Simulation summary

Task: estimate the ωB97M-V/SMD//B3LYP-D4 result for the intermediate in the aqueous cleavage of the Si-N bond of SiF-NH at a corner of the cage Si4(NH)6, whose other corners bear H (a cluster model of silicon nitride) by acid hydrolysis with H3O⁺ (3 further explicit waters, etchant at 1 mol/L, associative path; at this point: adduct).
Answer: Si-N Wiberg bond order (bond to the leaving group) 0.41, intrinsic atomic orbital charge on the central Si 1.82 e, intrinsic atomic orbital charge on the leaving N -0.95 e and Si-O Wiberg bond order (new bond) 0.48

Q: What does a collision-limit estimate on r2SCAN-D4//PBE0-D3(BJ) give for the gas-phase reaction [Ti(OMe)4]2 → 2 Ti(OMe)4 (remark: not checked against measurements)?
A: The log10 of an upper bound on the high-pressure rate constant in s⁻¹ (200 °C) is 10.3, the log10 of an upper bound on the high-pressure rate constant in s⁻¹ (300 °C) is 11.9 and the log10 of an upper bound on the high-pressure rate constant in s⁻¹ (400 °C) is 13.0.

Q: What does HSE06 on r2SCAN geometries give for an H atom (neighbours Zn at 1.77 Å (which has 5 O); nearest O at 2.33 and 2.33 Å; H at 2.25 Å) with the most spin in its sphere at an O vacancy holding two H (charge +1; as two H on metals; the missing O was bonded to 3 Ga and 1 Zn; nearest metals Ga at 1.8 Å, Ga at 2.0 Å, Ga at 2.4 Å, Zn at 2.5 Å and Ga at 3.5 Å) in amorphous indium gallium zinc oxide with an atomic ratio of In:Ga:Zn = 1:4:1 (remark: a learned potential made the glass; the structure isn't a minimum in HSE06; this form is never the stable one in HSE06)?
A: The isotropic ¹H hyperfine coupling is 1109 MHz, the principal ¹H hyperfine value (smallest in size) is 1105 MHz, the principal ¹H hyperfine value (middle in size) is 1110 MHz and the principal ¹H hyperfine value (largest in size) is 1111 MHz.

Task: estimate the PBEsol ΔSCF on r2SCAN+rVV10 geometries result for a Ru atom (in a molecule with no bond to the surface; bonded to 10 C) of intact adsorbed RuCp2 on amorphous SiO2 with 4.1 OH per nm² (coverage 0.69 per nm²) (remark: not checked against measurements; one small patch, and a learned potential made the glass; the surface is metastable, as it has a lower form; less sure for a transition metal in a compound).
Answer: core-level Ru 3d5/2 binding-energy shift (relative to Ru bonded to 10 C in gaseous RuCp2) 0.24 eV

Task: estimate the PBEsol ΔSCF on r2SCAN+rVV10 geometries result for a surface Al atom (bonded to 3 N, and to Cl of the adsorbate; 1.7 Å below the adsorbate-free surface's top heavy atom) beside reacted AlMe2Cl (split into C2H6Al (on Al and F) and Cl (on Al)) on AlN(0001) with 3/4 ML of F (1 ML = one per top-layer Al atom) (θ = 1.00 nm⁻²) (remark: its lab check passed, but had no case like this; the slab has an unscreened polarization field; the slab's own field lowers the top's lines by roughly 0.55 eV against the substrate's; other products may be lower).
Answer: core-level Al 2p3/2 binding-energy shift (relative to the substrate's own line) -0.13 eV

Task: estimate the PBEsol on HSE06 geometries result for the F_As defect in ZB gallium arsenide (charge +1, spin 1/2, about Cs symmetry, nucleus: F with 2 Ga at 2.04 to 2.05 Å, part of the defect, 3.13 Å from the atom with the most spin) (remark: this charge is never the stable one; in a test radical the isotropic part was over 25% off the all-electron value).
Answer: isotropic ¹⁹F hyperfine coupling a 524 MHz and axial ¹⁹F hyperfine coupling b (A∥ = a + 2b) 21.2 MHz

Q: What does detailed balance with unit sticking on optB88-vdW//rev-vdW-DF2 give for SiH3CH2CHCH2 on the mixed cobalt/silicon-terminated CoSi (100) surface (remark: the same calculation in rev-vdW-DF2 missed its lab check on binding energies; some starts fell apart, so it may be short-lived)?
A: The log10 of the desorption rate constant in s⁻¹ (200 °C) is -3.0, the log10 of the desorption rate constant in s⁻¹ (300 °C) is 0.7 and the log10 of the desorption rate constant in s⁻¹ (400 °C) is 3.3.

Q: What does r²SCAN give for polar Pca2₁ Hf0.5Zr0.5O2 with anion-site N at 3.12% and charge-compensating O vacancies at 1.56% of the O sites (film orientation (001), biaxial strain +2%, alloy model: one Hf16Zr16O61N2 SQS, domain state: single, tensor axes: 1 = long axis, 3 = P direction from the fluorite reference) (remark: not checked against measurements)?
A: The elastic constant C11 is 242 GPa, the elastic constant C22 is 365 GPa, the elastic constant C33 is 367 GPa, the elastic constant C23 is 112 GPa, the elastic constant C13 is 69 GPa and the elastic constant C12 is 71 GPa.

Q: What does r2SCAN+rVV10 give for the reaction RuO4 → RuO4 (which only trades O with the surface, and is left with no bond to it) on amorphous MoO3 surface bearing 4.1 OH groups per square nanometer, a model of the native oxide on Mo metal (A = 1.46 nm² per cell) (remark: this method missed its lab check on barriers; from a constrained structure, not a true saddle; one patch of a glass that a learned potential made)?
A: The activation barrier (from the adsorbed state) is 1.11 eV and the transition-state energy (relative to the separated reactants) is 0.52 eV.

Task: estimate the RPBE on rescaled r2SCAN geometries result for one hydrogen atom introduced into the amorphous W2N structure (before zero-point correction, for one supercell, atom in its lowest-energy position 1.94 Å, 1.96 Å and 1.98 Å from three nearby W atoms) (remark: not checked against measurements; a learned potential made the glass).
Answer: solution energy at the most stable site (per atom, from H2 gas) -0.15 eV

Task: estimate the RPBE//rev-vdW-DF2 result for Mo(N(CH3)2)(NH3)* → Mo(NH3)* + N(CH3)2* on the Mo/N-terminated β-Mo2N(001) surface.
Answer: activation barrier from the adsorbed reactant 0.88 eV

Q: What does ωB97X-D3(BJ) give for gaseous MoI2⁻ (sextet, anion of: molybdenum diiodide)?
A: The Hirshfeld charge on the Mo atom is -0.01 e, the Hirshfeld charge on each I atom is -0.49 e, the Hirshfeld spin population on the Mo atom is 4.66 and the Hirshfeld spin population on each I atom is 0.17.

Task: estimate the ωB97M(2)//PBE0-D3(BJ) result for the gas-phase reaction GaMe2(OiPr) + H2O → GaMe(OH)(OiPr) + CH4 (remark: not checked against measurements; the barrier from the reactants' complex may be much higher).
Answer: activation enthalpy at 298 K (one step, from separated reactants) 66.0 kJ/mol

Q: What does r²SCAN give for the Mo_i defect in trimolybdenum silicide [Pm-3n] (displacing one Si atom from its lattice site)?
A: The relaxation volume (216-site supercell) is 26.1 Å³ and the distance from the defect atom to the nearest Si atom is 2.41 Å.

Task: estimate the r2SCAN ΔSCF result for a Ga atom (with a share of the trapped electrons; neighbours O at 1.95, 2.03 and 2.03 Å; nearest metal Zn at 2.50 Å; 2.89 Å from the defect) at interstitial H (charge -1; as a hydroxyl; nearest metals Zn at 2.5 Å, In at 2.7 Å, In at 2.8 Å, Ga at 2.9 Å and Zn at 2.9 Å) in amorphous indium gallium zinc oxide with an atomic ratio of In:Ga:Zn = 2:2:1 (remark: not checked against measurements; a learned potential made the glass; it may ionize in a larger cell; metals trap two of the electrons, and in HSE06 such forms are almost never as stable as charge +1; includes a lasting rearrangement of the glass; without the cell's charged background, about 0.2 eV higher per unit of positive charge).
Answer: core-level Ga 2p binding-energy shift (relative to its element's mean in the defect-free film) -0.50 eV

Q: What does r²SCAN give for an In atom (neighbours O at 2.09, 2.13, 2.20, 2.30 and 2.48 Å; H at 1.84 Å; nearest metal In at 3.18 Å; 1.84 Å from the defect) at an O vacancy holding one H (charge +1; as H on metal; the missing O was bonded to 4 In; nearest metals In at 2.1 Å, In at 2.2 Å, In at 2.6 Å, In at 3.0 Å and In at 3.5 Å) in amorphous oxide of In and Zn in the atomic ratio 2:1 (remark: such values missed their lab check, which had only other elements; a learned potential made the glass)?
A: The quadrupole coupling C_Q of ¹¹⁵In is 352 MHz and the field-gradient asymmetry η is 0.23.

Q: What does optB88-vdW//rev-vdW-DF2 give for the reaction Ir(CH3C(CH2)CH3)(CO)3* → Ir(CO)3* + CH3C(CH2)CH3* on Al/Ir-terminated IrAl(110) (remark: this method puts whole depositions too far uphill)?
A: The reaction energy (each species adsorbed separately) is -0.44 eV.

Q: What does rev-vdW-DF2 give for an ordered monolayer of the carboxylic acid C3H6O2 (R-COOH → RCOO* + ½ H2, R = ethyl) on pristine Cu(111) (Γ = 5.21 molecules nm⁻², 2/cell) (remark: this kind of calculation missed its lab check)?
A: The monolayer thickness (from the uncoated surface's top atom to the molecules', not counting H) is 4.7 Å.

Q: What does r²SCAN give for the molecular N2 interstitial defect in amorphous InGaO (In/Ga = 3/1) (adjacent to a void, where the charge 0 state is an N2 molecule with one N bound to In (2.40 Å) and one bound to no metal, Fermi energy at the conduction band edge, relative to gaseous N2) (remark: a learned potential made the glass; not checked against measurements; without dispersion; one site in one model; includes a lasting rearrangement of the glass)?
A: The formation energy (charge 0) is 1.48 eV.

Task: estimate the binary-encounter-Bethe (BEB) theory on Hartree-Fock orbitals with an ωB97M-V threshold result for gaseous RuH2(PF3)3 (name: dihydridotris(trifluorophosphine)ruthenium) (remark: not checked against measurements; Hartree-Fock's electronic state may differ from DFT's).
Answer: electron-impact ionization rate coefficient (Maxwellian electrons, kT = 2 eV) 2e-16 m³/s, electron-impact ionization rate coefficient (Maxwellian electrons, kT = 3 eV) 1.8e-15 m³/s, electron-impact ionization rate coefficient (Maxwellian electrons, kT = 5 eV) 1.4e-14 m³/s and electron-impact ionization rate coefficient (Maxwellian electrons, kT = 10 eV) 9.3e-14 m³/s

Task: estimate the harmonic transition-state theory on rev-vdW-DF2 result for CH3N(CH)CH2CH2N(CH3)CH3* → CH3N(CH)CH2CH2N(CH2)CH3* + H* on Al/Co-terminated CoAl(110) (remark: this method missed its lab check on barriers).
Answer: log10 of the forward rate constant in s⁻¹ (200 °C) 3.5, log10 of the forward rate constant in s⁻¹ (300 °C) 5.0, log10 of the forward rate constant in s⁻¹ (400 °C) 6.0 and log10 of the backward rate constant in s⁻¹ (300 °C, per site at unit coverages) 4.0

Q: What does scalar-relativistic Hartree-Fock give for the tin–lead neutral-atom pair in isolation (b = 0 trajectory on the lowest electronic state found, as a function of relative translational energy) (remark: not checked against measurements; lacks spin-orbit coupling, which matters here)?
A: The distance of closest approach (at 1 eV) is 2.280 Å, the distance of closest approach (at 3 eV) is 2.124 Å, the distance of closest approach (at 10 eV) is 1.861 Å, the distance of closest approach (at 30 eV) is 1.585 Å and the distance of closest approach (at 100 eV) is 1.294 Å.

Task: estimate the transition-state theory on rev-vdW-DF2//r2SCAN+rVV10 (no better than guessing on published processes) result for the initial uptake of bis(ethylbenzene)molybdenum after the inhibitor 3-hexyne (100 Pa; a layer with a one-molecule gap in each cell wherever it stays) on bare W(110) versus amorphous Si3N4 with 4.3 NH2 and 4.3 NH per nm² (10 Pa precursor partial pressure) (remark: this method missed its lab check on sticking probabilities; first steps on ideal surfaces, not a film's selectivity; one patch of a glass that a learned potential made; the slab has a lower form; this approach missed its lab check on selectivity; uptake on Si3N4 is rough; uptake on W(110) is rough).
Answer: log10 of the uptake rate on W(110) over that on Si3N4 (150 °C) 16.2, log10 of the uptake rate on W(110) over that on Si3N4 (250 °C) 13.1 and log10 of the uptake rate on W(110) over that on Si3N4 (350 °C) 11.0

Task: estimate the r2SCAN-D4//PBE0-D3(BJ) result for the gas-phase reaction Ti(NEt2)4 → Ti(NHEt)(NEt2)3 + C2H4 (remark: not checked against measurements).
Answer: activation enthalpy at 298 K (one step) 249.1 kJ/mol